compound; system; theory; remark; result
4H-silicon carbide; defect pair of a boron-on-carbon substitution and a magnesium-on-silicon substitution, 4H polytype, charge -2, spin 1/2, on the quasi-cubic site of C and the quasi-cubic site of Si, about C3v symmetry, nucleus: C with 4 Si at 1.89 to 1.91 Å, 5.23 Å from the atom with the most spin; HSE06; -; "isotropic ¹³C hyperfine coupling a 7.71 MHz; axial ¹³C hyperfine coupling b (A∥ = a + 2b) 0.16 MHz; net spin on the atom (in its Voronoi cell) 0.002 electrons; net s spin on the atom (in its PAW sphere) 0.001 electrons"
diamond (carbon); defect pair of a substitutional aluminum atom and a lattice vacancy, charge 0, spin 1/2, about Cs symmetry, nucleus: C with 3 C at 1.50 to 1.52 Å and 1 Al at 2.02 Å, 3.0 Å from the atom with the most spin, mean of 2 alike; HSE06; -; "isotropic ¹³C hyperfine coupling a -39.3 MHz; axial ¹³C hyperfine coupling b (A∥ = a + 2b) -15.9 MHz; net spin on the atom (in its Voronoi cell) -0.139 electrons; net s spin on the atom (in its PAW sphere) -0.008 electrons; net p spin on the atom (in its PAW sphere) -0.086 electrons"
monoclinic zirconia; defect pair of a carbon-on-oxygen substitution and a germanium-on-zirconium substitution, charge -1, spin 1/2, on the O site with 4 Zr at a mean 2.21 Å, about C1 symmetry, nucleus: C with 1 Ge at 1.91 Å and 3 Zr at 2.32 to 2.50 Å, part of the defect and with the most spin; r2SCAN on HSE06 geometries; "this charge is never the stable one; in a test radical the isotropic part was over 25% off the all-electron value"; "isotropic ¹³C hyperfine coupling a 109 MHz; axial ¹³C hyperfine coupling b (A∥ = a + 2b) 63.0 MHz"